{"compound": "LaCuSn", "space_group": "P63/mmc", "system": "(10-10) surface, ending in half a plane of La over CuSn", "method": "r²SCAN", "workfunction [eV]": 1.99}
{"compound": "LiBa3Ru2O9", "space_group": "Cmcm", "system": "(001) surface, ending in Li over BaO3", "method": "r²SCAN", "workfunction [eV]": 3.87}
{"compound": "IrNi8(110)", "space_group": "I4/mmm", "system": "3 Ni termination above Ni2Ir", "method": "r²SCAN", "workfunction [eV]": 4.85}
{"compound": "NiAs-type ILa(0001)", "system": "half a plane of I termination above La", "method": "r2SCAN+rVV10", "workfunction [eV]": 3.63}
{"compound": "Ca2Ga3Rh4Zn(001)", "space_group": "P-4m2", "system": "Ga termination above 2 Rh", "method": "r²SCAN", "workfunction [eV]": 4.43}
{"compound": "Au3CaGa(110)", "space_group": "Pa-3", "system": "Au termination above Ca2Ga (out of Ca2Ga2) and Au", "method": "r²SCAN", "workfunction [eV]": 3.57}
{"compound": "CuHoPb(0001)", "space_group": "P63mc", "system": "Ho termination above Pb", "method": "r²SCAN", "workfunction [eV]": 3.35}
{"compound": "Ge3La5(10-10)", "space_group": "P63/mcm", "system": "LaGe termination above La", "method": "r²SCAN", "workfunction [eV]": 2.54}